First-principles data

compound, system, theory, remark, result
pristine TiN(100), "surface Ti atom (bonded to 5 N, and to Cl of the adsorbate; level with the adsorbate-free surface's top heavy atom; one of 4 alike) beside intact adsorbed GeCl4, coverage 0.86 per nm²", r2SCAN ΔSCF on r2SCAN+rVV10 geometries, "its lab check passed, but had no case like this; partly dissociated, with a bond stretched by over 18%; its calibration, in a metal, may not carry over", "core-level Ti 2p3/2 binding energy (from the Fermi level, calibrated to one measured line) 455.01 eV"
bare rutile TiO2(110), "surface Ti atom (bonded to 5 O, and to F of the adsorbate; 1.2 Å below the adsorbate-free surface's top heavy atom; one of 2 alike) beside reacted MoF6 (split into F4MoO (with O from the slab, on O and Ti) and 2 × F (on Ti)), coverage 0.87 per nm²", PBEsol ΔSCF on r2SCAN+rVV10 geometries, "its lab check passed, but had no case like this; its calibration, in a metal, may not carry over; other products may be lower; less sure for a transition metal in a compound", "core-level Ti 2p3/2 binding energy (from the vacuum level of the adsorbate-free surface, calibrated to one measured line) 463.24 eV"